Computed values

1. amorphous InGaZnO4 of low density (4.75 g/cm³), Ga atom (neighbours O at 1.82, 1.83, 1.84 and 1.88 Å; nearest metal Ga at 2.88 Å), defect-free, quenched sample 1: LAK ΔSCF on r2SCAN geometries (remark: not checked against measurements; a learned potential made the glass) Ga 2p core-level shift (CLS) from the mean Ga binding energy in the pristine film -0.31 eV